Calculated properties

full-Heusler Ni2TiIn (r2SCAN-optimized geometry) was studied in PBEsol + Boltzmann transport with a constant mean free path (remark: not checked against measurements; the lattice has imaginary phonons at 295 K in one or more functionals), where its three-axis-averaged transverse orbital Δρ/ρ(0) at Bℓ = 100 T nm (ℓ the mean free path) equals 1.4 %, its three-axis-averaged transverse orbital Δρ/ρ(0) at Bℓ = 1000 T nm (ℓ the mean free path) equals 39 %, its longitudinal orbital MR (three-axis average, field × mean free path = 100 T nm) equals 0.91 % and its longitudinal orbital MR (three-axis average, field × mean free path = 1000 T nm) equals 14 %.

the reaction MoO2* → MoO* + O* on Mo(110) was studied in harmonic transition-state theory on RPBE//rev-vdW-DF2 (remark: the saddle has no imaginary mode on a rigid slab; an earlier saddle may be higher), where its base-10 logarithm of the forward reaction rate constant in s⁻¹ at 200 °C equals 11.8, its base-10 logarithm of the forward reaction rate constant in s⁻¹ at 300 °C equals 11.9, its base-10 logarithm of the forward reaction rate constant in s⁻¹ at 400 °C equals 12.0 and its log10 k_b (s⁻¹ per site, unit coverages) at 300 °C equals 11.1.

CNH* -> CN* + H* on PtSi(011) with Si termination, in the b < a < c setting was studied in rev-vdW-DF2 (remark: the saddle is mainly another motion than the bond's breaking), where its transition-state N–H bond length for the bond being broken equals 1.05 angstrom, its abs(ν_imag) at the TS, rigid slab equals 126 1/cm, its q_ads(TS), net Bader charge equals -0.45 e and its zero-point energy correction to the forward activation energy equals -0.03 eV.

AlHCl2 adsorbed on Cu(111) was studied in rev-vdW-DF2 (remark: this method missed its lab check), where its binding energy to the surface (negative if bound) equals -1.43 eV and its formation energy w.r.t. Al(s) + HCl(g) + H2(g) equals -3.10 eV.

Within LAK + Boltzmann transport with a constant mean free path, Ba2MgIr4Ge4 (space group No. 63) (DFT-r2SCAN optimised structure, b_0 < a_0 < c_0) (remark: the same calculation in r2SCAN missed its lab check; so anisotropic that a polycrystal's value can lie far from the mean) is found to have a n_H(295 K) from the magnitude of the mean Hall coefficient of 0.751 ×10²² cm⁻³ and a 295 K Hall mobility per nm of MFP of 2.45 cm2/V·s.

Tetrakis(ethylmethylamido)hafnium adsorbed on a full inhibitor layer of butylphosphonic acid (bound by BuPO3H2 + OH* → PC4H10O3* + H2O; 3.4 per nm²) on amorphous SiO2 with 4.1 OH per nm² (1.45 nm² cell, gas at 10 Pa) was studied in transition-state theory on r²SCAN+rVV10 (remark: not checked against measurements; one patch of a glass that a learned potential made; the slab has a lower form; with estimated vibrations), where its log10 of the equilibrium fractional coverage by the intact molecule at 250 °C, ignoring reactions equals -8.2.

Within rev-vdW-DF2, the cyclo-CH2CH2CH2CH2CHCH adsorption structure on Ir(111) (remark: this method missed its lab check on binding energies) is found to have a ΔG of adsorption at 200 °C and a pressure of 10 Pa, harmonic adsorbate model of -0.08 eV, a ΔG of adsorption at 300 °C and a pressure of 10 Pa, harmonic adsorbate model of 0.20 eV and a ΔG of adsorption at 400 °C and a pressure of 10 Pa, harmonic adsorbate model of 0.48 eV.

The As(N)–F(N) pair in wurtzite GaN (space group No. 186) (charge-state-specific ground-state geometry) was studied in HSE06 hybrid DFT (remark: not checked against measurements), where its lowest eigenvalue of the elastic dipole tensor in charge state 0 (positive for lattice expansion) equals 17.2 eV, its middle principal value of the elastic dipole tensor P_ij at q = 0 (positive = expands the crystal) equals 30.6 eV and its highest principal component of the elastic dipole tensor, P_max (charge state 0, positive for expansion of the host) equals 36.3 eV.

An N atom (in H3N2; bonded to 2 H and N, and to Ru of the surface) of the adsorbed product of the step N2H4 → NHNH2* + H* (N2H4 dissociates at a bond to H) on Ru(0001)-(2×2) with 0.25 ML of O in hcp sites (adsorbed at an areal density of 0.99/nm²) was studied in RPBE ΔSCF on r²SCAN+rVV10 geometries (remark: not checked against measurements; the product may have lower forms), where its work-function-corrected N 1s BE shift (adsorbate-free surface Φ added) relative to N bonded to 2 H and N in gas-phase N2H4 equals -0.30 eV.

Within r2SCAN meta-GGA, cubic AlP is found to have a frequency of the highest phonon mode of 15.0 THz, a direction-averaged v_ST of 4.45 km s⁻¹, a speed of sound of the fast TA branch averaged over all directions of 5.18 km s⁻¹ and a directionally averaged longitudinal sound velocity of 8.34 km s⁻¹.

adsorbed Si(CH3)2(OC(CH3)(CHC(CH3)(O))) on cobalt (0001) was studied in rev-vdW-DF2, where its total net Bader charge summed over the adsorbate atoms equals -0.51 e, its ΔΦ upon adsorption (1 adsorbate per 1.33 nm²) equals -0.98 eV and its highest-frequency harmonic mode of the adsorbate equals 3042 1/cm.

Within optB88-vdW//r²SCAN+rVV10, the reaction [CH3O3S]* + HfCp(NMe2)3 → NMe2* + [CH3O3S]Hf(C5H5)(NMe2)2 (HfCp(NMe2)3 = (cyclopentadienyl)tris(dimethylamido)hafnium) at a full inhibitor layer of methanesulfonic acid (bound by MeSO3H + NH2* → CH3SO3* + NH3; 3.4 per nm²), less one molecule per cell, on amorphous Si3N4 surface with 4.3 NH2 nm⁻² and 4.3 NH nm⁻² (slab cell with a surface area of 1.16 nm²) (remark: not checked against measurements; a higher saddle may lie on the way; an unconfirmed saddle; its edge-sharing tetrahedra may be unusually reactive; one patch of a glass that a learned potential made; the slab has a lower form) is found to have a ΔE_TS (vs. separated reactants) of 2.07 eV and an activation barrier from the adsorbed state of 3.31 eV.

The reaction MoOCl4* + H2 → MoHOCl3* + HCl on amorphous Al2O3 with 7.2 OH per nm², carrying the product of MoCl5 → MoCl4* + Cl* (with one of the surface's O pulled off it and onto the Mo in the product's settled form, so that the unit has no bond to the surface) (slab cell with a surface area of 1.11 nm²) was studied in r²SCAN+rVV10 (remark: one patch of a glass that a learned potential made; the precursor's own reaction is doubtful; the slab has a lower form), where its Mo-H distance of the bond formed in the reaction, in the product geometry equals 1.71 angstrom.

Within PBEsol ΔSCF on r²SCAN+rVV10 geometries, an O atom (in C13H17HfO; bonded to C and Hf) of the adsorbed product of the step Si-H* + Hf(MeCp)2Me(OMe) → Si-Hf(MeCp)2(OMe)* + CH4 on silicon (100) surface in the 2×1 reconstruction with one hydrogen atom bonded to each dimer atom (adsorbed at an areal density of 0.85/nm²) (remark: its lab check passed, but had no case like this; the product may have lower forms) is found to have an O 1s BE (vs. E_vac of the adsorbate-free surface, one-point calibration to experiment) of 536.33 eV.

a free-standing (100) slab of antipolar orthorhombic (Pbca) Hf0.5Zr0.5O2 with 6 cation layers (Miller indices referred to a 10.0 × 5.2 × 5.1 Å cell, alternating Hf and Zr planes, under +1.5% biaxial strain, clean surfaces) was studied in HSE06 on r²SCAN+rVV10 geometries (remark: this method missed its lab check; the k-mesh can miss a band edge), where its ionization energy from the bulk VBM averaged over both surfaces equals 8.69 eV.

Within r²SCAN+rVV10, one zinc atom on free-standing graphene with a single carbon vacancy whose 3 rim atoms are replaced by nitrogen (remark: this method missed its lab check) is found to have a binding strength at the deepest site, measured from the isolated atom (positive if bound) of 2.18 eV, an E_TS − E_free atom for penetration through the sheet of -0.99 eV, an energy of the Zn atom at its global minimum site, bulk Zn as reference of -0.49 eV, a relative energy of the pass-through transition state (zero: Zn atom in its bulk) of 0.70 eV, a ΔE_min (ref. adatom on pristine sheet) of -2.03 eV and a saddle-point energy for permeation through the sheet, relative to an adatom on the pristine sheet of -0.84 eV.

the gas-phase reaction Al(CH2CHCH2)(C2H5)2 → Al(CH2CHCH2)(C2H5) + C2H5 was studied in ωB97M(2)//PBE0-D3(BJ) (remark: not checked against measurements), where its enthalpy change for the reaction at 298 K equals 314.8 kJ mol⁻¹.

Within rev-vdW-DF2, solid Ga(C6H14NS)2Cl (C6H14NS has SMILES CN(C)CC(C)(C)[S-]) (molecular crystal, space group P212121, 4 formula units per primitive cell, hypothetical packing copied from the In analogue) (remark: this method missed its lab check on differences between like compounds; this functional's sublimation energies depend on the pseudopotentials) is found to have a vibrationless sublimation energy Δ_subE at 0 K of 128.8 kJ mol⁻¹, a Δ_subH at 298 K (approximated by static Δ_subE − 2RT) of 123.8 kJ mol⁻¹, a negative of the intermolecular lattice energy of 134.3 kJ mol⁻¹ and a ΔE_intra (crystal conformation → relaxed gas-phase conformation) of -5.5 kJ mol⁻¹.

CCO on the (111) surface of nickel was studied in rev-vdW-DF2, where its minimum adsorbate–surface C–Ni distance equals 1.89 angstrom, its adsorbate C–C bond length equals 1.33 angstrom and its intra-adsorbate C–O bond length equals 1.17 angstrom.

Within LC-ωPBE-D3(BJ)/SMD//B3LYP-D4, Si-H scission by F⁻(aq) (SiGe model cluster: SiH2(GeH3)-H) (3 additional explicit water molecules, 1 M etchant, associative mechanism) (remark: this method missed its lab check; the change with temperature is unreliable) is found to have a base-10 logarithm of the per-bond Eyring rate in s⁻¹ at 80 °C and an etchant concentration of 1 mol L⁻¹ of -6.4.

the second transition state in the aqueous oxidation of the Ge-H bond of Ge(GeH3)(OH)2-H (a cluster model of germanium) by HO2⁻ (3 further explicit waters, etchant at 1 mol/L, multistep oxidation; at this point: H-O forms, Ge-H breaks and O-O breaks) was studied in B3LYP-D4/C-PCM, where its Ge(central)–H(leaving) bond length equals 1.669 angstrom and its absolute value of the imaginary frequency equals 799 1/cm.

A Ga atom (neighbours O at 1.87, 1.89 and 1.90 Å; H at 1.56 Å; nearest metal Ga at 2.93 Å; 1.56 Å from the defect) at an O vacancy holding two H (charge +2; as one H on metal and a hydroxyl; the missing O was bonded to 1 In, 1 Ga and 2 Zn; nearest metals Ga at 1.7 Å, Zn at 2.1 Å, Zn at 2.3 Å, In at 2.8 Å and Ga at 3.5 Å) in amorphous oxide with a metal composition of In:Ga:Zn = 1:3:2 was studied in LAK on r²SCAN geometries (remark: such values missed their lab check; a learned potential made the glass), where its C_Q (e²qQ/h) of ⁷¹Ga equals 19.4 MHz and its electric-field-gradient (EFG) asymmetry η equals 0.77.

an isolated pair of neutral As and Cd atoms (lowest electronic state found, positive if the Cd end is positive) was studied in scalar-relativistic r²SCAN, where its dipole moment at a separation of 0.7 Å equals -1.83 D, its dipole moment at a separation of 0.8 Å equals -1.54 D, its dipole moment at a separation of 0.9 Å equals -0.52 D, its dipole moment at a separation of 1 Å equals 0.25 D, its dipole moment at a separation of 1.1 Å equals -0.33 D and its dipole moment at a separation of 1.2 Å equals 0.22 D.

Within LAK on r²SCAN geometries, GaN (space group P63mc) with 1.39% Si occupancy of the N sites (6.1×10²⁰ Si atoms per cm³) (neutral dopants on a regular lattice, r2SCAN cell of the dopant-free crystal, SOC off) (remark: not checked against measurements) is found to have a spin magnetic moment per dopant atom of 1 Bohr magnetons, a magnetic moment of the silicon atom of 0.19 Bohr magnetons and a magnetic moment on the nearest neighbors of Si of 0.16 Bohr magnetons.

Within rev-vdW-DF2//r²SCAN+rVV10, the reaction AsH2C(CH3)3(g) → AsHC(CH3)3* + H* (dissociative adsorption; AsHC(CH3)3 goes to the In atom and H to the P atom) at the two atoms of one dimer (bare In and bare P) on clean mixed-dimer InP(001)-(2×4) surface (lateral cell area of 2.77 nm²) (remark: r2SCAN+rVV10 missed its lab check on barriers) is found to have an activation energy from the adsorbed state of 0.96 eV, a relative energy of the transition state (zero = separated reactants) of 0.22 eV, a barrier for the reverse reaction of 1.21 eV and an effective energy barrier (largest climb from any state to any later state on the path) of 0.96 eV.

Within ωB97X-D3(BJ), gaseous SiF3(OEt)⁻ (doublet, anion of: ethoxytrifluorosilane) (remark: the ion is at best metastable) is found to have a max. Hirshfeld spin on any one F atom of 0.11 and an ethoxy group spin population (Hirshfeld) of 0.20.

Within a collision-limit estimate on CCSD(T)//PBE0-D3(BJ), the gas-phase reaction AlMe2Cl(NCMe) → AlMe2Cl + MeCN (NCMe: acetonitrile) (remark: not checked against measurements) is found to have an upper-limit estimate of log10(k_∞ / s⁻¹) at T = 200 °C of 8.5, an upper-limit estimate of log10(k_∞ / s⁻¹) at T = 300 °C of 10.1 and an upper-limit estimate of log10(k_∞ / s⁻¹) at T = 400 °C of 11.1.

Within r2SCAN meta-GGA, a Zn atom (bonded to 4 O; 3.61 Å from the defect) at interstitial H (charge -1; as a hydroxyl; nearest metals Zn at 2.3 Å, Ga at 2.3 Å, Ga at 2.5 Å, Ga at 3.2 Å and Zn at 3.3 Å) in amorphous Ga-Zn mixed oxide with a molar Ga-to-Zn ratio of 1:1 (remark: not checked against measurements; a learned potential made the glass; it may ionize in a larger cell; metals trap two of the electrons, and in HSE06 such forms are almost never as stable as charge +1; includes a lasting rearrangement of the glass; without the cell's charged background, about 0.2 eV higher per unit of positive charge; with the core hole its sign may differ) is found to have a Zn 1s binding energy shift in the initial-state approximation, relative to the Zn mean in the pristine film of 0.08 eV and a ΔE_B(Zn 1s, initial state) with respect to the same site in the defect-free cell of 0.21 eV.

An O atom (bonded to 2 In and 1 Zn; 3.63 Å from the defect) at an O vacancy holding two H (charge +2; as one H on metal and a hydroxyl; the missing O was bonded to 1 In and 3 Zn; nearest metals Zn at 1.9 Å, In at 1.9 Å, Zn at 2.0 Å, Zn at 3.1 Å and Zn at 3.2 Å) in amorphous InGaZnO4 of low density (4.75 g/cm³) was studied in r2SCAN meta-GGA (remark: such values missed their lab check; a learned potential made the glass; the sign means little, as η is near 1), where its electric quadrupole coupling constant C_Q of the O-17 nucleus equals 3.50 MHz and its electric-field-gradient (EFG) asymmetry η equals 0.97.

Co(Ge) in rutile GeO2 was studied in HSE06 hybrid DFT (remark: this charge state isn't settled), where its r_min(Co–O), charge state q = 0 equals 1.86 angstrom, its off-center displacement of Co (charge state 0) equals 0.00 angstrom, its r_min(Co–O), charge state q = -1 equals 1.89 angstrom, its off-center displacement of Co (charge state -1) equals 0.00 angstrom, its r_min(Co–O), charge state q = -2 equals 2.01 angstrom and its off-center displacement of Co (charge state -2) equals 0.00 angstrom.

Within harmonic transition-state theory on optB88-vdW//rev-vdW-DF2, the reaction CH3CH2CH3* → CH3CH2CH2* + H* on Si-terminated MnP-type RhSi(011) (axes b < a < c) (remark: the same calculation in rev-vdW-DF2 missed its lab check on barriers) is found to have a base-10 logarithm of the forward reaction rate constant in s⁻¹ at 200 °C of -0.4, a base-10 logarithm of the forward reaction rate constant in s⁻¹ at 300 °C of 1.7, a base-10 logarithm of the forward reaction rate constant in s⁻¹ at 400 °C of 3.2, a log10 k_b (s⁻¹ per site, unit coverages) at 300 °C of 0.0 and a log10 of the reaction probability per gas-surface collision at 300 °C of -9.7.

Within r2SCAN meta-GGA, an O atom (neighbours In at 2.13 Å (which has 4 O), In at 2.25 Å (5 O), In at 2.27 Å (5 O), In at 2.39 Å (6 O), In at 2.63 Å (4 O); 3.08 Å from the defect) at an O vacancy holding one H (charge -1; as H on metal; the missing O was bonded to 2 In and 1 Zn; nearest metals In at 2.0 Å, Zn at 2.3 Å, In at 2.5 Å, Ga at 2.8 Å and Ga at 3.4 Å) in amorphous oxide with a metal composition of In:Ga:Zn = 3:2:1 (remark: not checked against measurements; a learned potential made the glass; it may ionize in a larger cell; metals trap two of the electrons, and in HSE06 such forms are almost never as stable as charge +1; without the cell's charged background, about 0.2 eV higher per unit of positive charge; with the core hole its sign may differ) is found to have an O 1s binding energy shift in the initial-state approximation, relative to the O mean in the pristine film of -0.14 eV and a ΔE_B(O 1s, initial state) with respect to the same site in the defect-free cell of -0.67 eV.